Simulation summary

r²SCAN+rVV10 gives one Ir atom on free-standing pristine monolayer 1H-MoS2 (at the transition state for passing through) a distance from the sheet's mid-plane of 0.67 Å, a Bader charge of Ir of 0.05 e, a Hirshfeld moment of Ir of 0.29 μB, a net spin moment of 1 μB, a shortest Ir-S distance of 2.27 Å and a shortest Ir-Mo distance of 2.46 Å.